Phosphorus diffusing interstitially in tetragonal Mo1 Si2 (I4/mmm, tetragonal) (along the migration path, P displaces a host Si atom and occupies its site) was studied in DFT (r2SCAN) (remark: not checked against measurements), where its migration barrier for diffusion in three dimensions (without zero-point energy) equals 1.42 eV and its migration barrier for diffusion in three dimensions (with zero-point energy) equals 1.40 eV. Within DFT (r2SCAN), Mg_Zr–Ge_Zr in monoclinic ZrO₂ (P2₁/c, monoclinic) (charge -2, atom: Mg with 7 O at 2.09 to 2.65 Å, part of the defect) is found to have a Bader charge of Mg (ground state) of 1.72 e. N on O's site in hexagonal La2O3 (P-3m1) (net spin 2 μB at charge +3 and 1 μB at charge +2) was studied in DFT (r2SCAN) (remark: one charge is never the lowest (negative U); the host also self-traps holes; such barriers missed their lab check, and real ones can be far lower), where its classical capture barrier from the configuration-coordinate curves (hole capture at charge +2) equals 0.01 eV and its Marcus capture barrier (hole capture at charge +2) equals 0.01 eV. HF₂⁻-induced splitting of Ti(OH)₃-OTi(OH)₃ (TiO₂ model cluster) at its Ti–O bond under aqueous conditions (6 extra explicit H2O, [etchant] = 1 M, incoming ligand coordinates to the metal first) was studied in ωB97M-V/SMD//B3LYP-D4 (remark: this method missed its lab check; includes the metal's uptake of water; the metal may hold too few waters; forms with a further bridge, which can be much lower, were left out), where its electronic energy of the product complex relative to the separated reactants equals -118.5 kJ/mol. the aqueous reaction H2O2 + Sc(OH)2(NHScF(OH)(H2O))(H2O) → ScF(OH)(OOH)(H2O) + Sc(OH)2(NH2)(H2O) (undissociated molecules at 1 mol/L in pure water, no explicit solvent) was studied in ωB97M-V/SMD//B3LYP-D4 (remark: checked against only a few measurements), where its Gibbs energy of reaction at 25 °C equals -64.2 kJ/mol and its electronic energy of reaction equals -56.5 kJ/mol. A recoiling Ga atom in GaN (P63mc) (wurtzite structure, bonded to 4 N, 192-atom cell at 0 K, kicked about 3° off the line of one of its bonds, towards that neighbour, 3° from pointing at a bonded neighbour, 108° from the c axis, on a line that passes 0.1 Å from the N atom 1.9 Å ahead, one trajectory after a recoil of 27.1 eV) was studied in r2SCAN molecular dynamics, where its distance of the struck atom from its site (at 58.8 fs) equals 2.14 Å, its distance of the struck atom from its site (at 86.1 fs) equals 2.34 Å, its distance of the struck atom from its site (at 129.55 fs) equals 2.49 Å, its distance of the struck atom from its site (at 192.88 fs) equals 2.70 Å, its distance of the struck atom from its site (at 290.49 fs) equals 2.85 Å and its distance of the struck atom from its site (at 434 fs) equals 3.24 Å. Mn_Ba in rhombohedral BaTiO₃ (R3m, rhombohedral) was studied in r2SCAN with HSE06 band edges (remark: less sure for a partly filled d or f shell; the host's gap is unsure; this method missed its lab check), where its transition level above valence band (+4/+1) equals 0.93 eV and its transition level below conduction band (+4/+1) equals 3.03 eV. Within DFT (r2SCAN), vacancy-mediated calcium diffusion in cubic Al1 Rh1 (Pm3̄m, cubic) (replacing rhodium, with a rhodium-site vacancy as its partner) (remark: not checked against measurements; may not be converged with the cell's size) is found to have a solute-vacancy binding energy (positive if they attract) of 0.27 eV. Within PBE0-D3(BJ)//ωB97X-D3(BJ), the exit-channel complex of the gas-phase Ti(CH₃)₂Cl₂ + Al(CH₃)₃ → Ti(CH₃)₃Cl + Al(CH₃)₂Cl ligand exchange (2S+1 = 1) (remark: not checked against measurements) is found to have an enthalpy at 298 K relative to the separated reactants of -55.5 kJ/mol. Within DFT (r2SCAN), C_Si in tetragonal O4 Si1 Zr1 (I4₁/amd, tetragonal) is found to have a unpaired electrons (charge +2) of 0.0, a unpaired electrons (charge +1) of 1 and a unpaired electrons (charge 0) of 0.0. B₂H₆ adsorbed on hydroxylated wurtzite ZnO(0001) with 5.6 bridging OH per nm² (adsorbed as the whole molecule, 0.92 per square nanometre) was studied in RPBE-D3//r2SCAN+rVV10 (remark: not checked against measurements; the slab has an unscreened polarization field; at best metastable, as a reacted form is lower in r2SCAN+rVV10), where its adsorption energy (negative if bound) equals -0.46 eV. Znᵢ in zinc-blende AlP (+2 charge state, 1 × 10²⁰ defects per cm³, excluding phonon scattering by free carriers) was studied in PBEsol (partly with r2SCAN force constants) + T-matrix and Boltzmann transport (remark: the same calculation in r2SCAN missed its lab check on dopants that give free carriers; the defect's scattering is probably a little low), where its mean phonon-defect scattering rate from the force-constant change alone (1 THz) equals 0.017 ns⁻¹, its mean phonon-defect scattering rate from the force-constant change alone (1.5 THz) equals 0.14 ns⁻¹, its mean phonon-defect scattering rate from the force-constant change alone (2 THz) equals 0.81 ns⁻¹, its mean phonon-defect scattering rate from the force-constant change alone (3 THz) equals 33 ns⁻¹, its mean phonon-defect scattering rate from the force-constant change alone (4 THz) equals 77 ns⁻¹ and its mean phonon-defect scattering rate from the force-constant change alone (6 THz) equals 120 ns⁻¹.